Computed values

Task: estimate the DFT-LDA result for GeH3Cl in Cmc21 (+2% biaxial strain in the (001) plane).
Answer: mean electron mass 0.57 electron masses

Q: What does HSE06 hybrid DFT give for MgAlInGeO6 in R3, rhombohedral?
A: The mean electron mass is 0.32 electron masses.

Task: estimate the GLLB-SC result for BaSiCl6 in Fm-3m, cubic.
Answer: mean electron mass 0.64 electron masses

Task: estimate the HSE06 hybrid DFT result for PbZnS2 in I-42d, tetragonal.
Answer: mean electron mass 0.51 electron masses

Q: What does DFT-LDA give for tin carbide in P63mc, hexagonal (+0.8% uniaxial strain along [11-20])?
A: The mean electron mass is 0.10 electron masses.

Q: What does rev-vdW-DF2 give for HgB2C8N8 in P-3m1, trigonal (at 0.5 GPa)?
A: The mean electron mass is 1.35 electron masses.

Q: What does HSE06+D3 give for C4H5ClN2O4 in P21/c, monoclinic (at 4.5 GPa)?
A: The mean electron mass is 2.37 electron masses.

Q: What does r²SCAN+D3(BJ) give for C10H10Br4N2Pt in C2/m, monoclinic?
A: The mean electron mass is 2.97 electron masses.

Q: What does LAK give for RaCaScSbO6 in F-43m, cubic (remark: doubtful)?
A: The mean electron mass is 0.58 electron masses.

Task: estimate the DFT-LDA result for KLiZn3O4 in Cm, monoclinic (+1.5% biaxial strain in the (001) plane, other dimensions held).
Answer: mean electron mass 0.28 electron masses

Task: estimate the DFT-LDA result for monoclinic gallium(III) sulfide.
Answer: mean electron mass 0.25 electron masses

Task: estimate the r2SCAN meta-GGA result for lanthanum disilicate in C2/m, monoclinic.
Answer: mean electron mass 0.67 electron masses

Q: What does TASK give for SnPbGe4Si10 in Amm2, orthorhombic (+1.5% biaxial strain in the (010) plane)?
A: The mean electron mass is 0.23 electron masses.

Task: estimate the TASK result for Cu2HgSiS2Se2 in Fmm2.
Answer: mean electron mass 0.20 electron masses

Q: What does vdW-DF3-opt2 give for BiAlO3 in R3m, rhombohedral?
A: The mean electron mass is 0.31 electron masses.

Task: estimate the DFT-LDA result for Na2AlH5 in P4/mmm (+3.6% biaxial strain in the (110) plane).
Answer: mean electron mass 0.42 electron masses

Task: estimate the DFT (PBEsol) result for CdIn4P4Se in R3m, rhombohedral.
Answer: mean electron mass 0.04 electron masses

Q: What does r2SCAN meta-GGA give for InAl5N6 in P3m1 (-1% biaxial strain in the (0001) plane)?
A: The mean electron mass is 0.45 electron masses.

Q: What does r2SCAN meta-GGA give for CaBi2O6 in P-31m, trigonal (-1% biaxial strain in the (10-10) plane)?
A: The mean electron mass is 0.36 electron masses.

Q: What does DFT (PBEsol) give for Zn2HgTe3 in P1 (-1.2% uniaxial strain along [001]) (remark: doubtful: the gap is so narrow that the bands may be inverted)?
A: The mean electron mass is 0.08 electron masses.

Q: What does r2SCAN meta-GGA give for NaCuIn2Se4 in I-42m?
A: The mean electron mass is 0.10 electron masses.

Q: What does DFT (PBEsol) give for anti-B-sesquioxide-type magnesium nitride?
A: The mean electron mass is 0.17 electron masses.

Q: What does LAK give for Cs2PdTe2 in Immm, orthorhombic?
A: The mean electron mass is 0.67 electron masses.

Q: What does DFT (PBEsol) give for YAlGeO5 in Pbam, orthorhombic?
A: The mean electron mass is 0.45 electron masses.

Q: What does SCC-DFTB+LJ (tight binding) give for C40H24S2 in P-1, triclinic (remark: doubtful)?
A: The mean electron mass is 5.15 electron masses.

Task: estimate the DFT-LDA result for LiNbWO6 in P-421m, tetragonal (remark: doubtful).
Answer: mean electron mass 0.83 electron masses

Q: What does DFT (PBEsol) give for wurtzite boron phosphide in P63mc, hexagonal?
A: The mean electron mass is 0.34 electron masses.
In experiments on BP (zincblende, F-43m), the electron mass is 0.67 m_e (300 K).

Q: What does r²SCAN+D3(BJ) give for C16H22Br6F2N2Sn in P-1?
A: The mean electron mass is 2.57 electron masses.

Task: estimate the r²SCAN+rVV10 result for Sr3TiGeO7 in I4mm, tetragonal (on the lattice of Sr3TiSnO7).
Answer: mean electron mass 0.69 electron masses

Q: What does r2SCAN meta-GGA give for Ca2HfSe4 in P21/m?
A: The mean electron mass is 0.58 electron masses.

Task: estimate the r2SCAN meta-GGA result for ZnSc4As4S in R3m, rhombohedral (-0.5% uniaxial strain along [11-20]) (remark: doubtful).
Answer: mean electron mass 3.63 electron masses

Task: estimate the r2SCAN meta-GGA result for C2H8ZnN2O4Te2 in P21/c, monoclinic (at 8 GPa).
Answer: mean electron mass 0.89 electron masses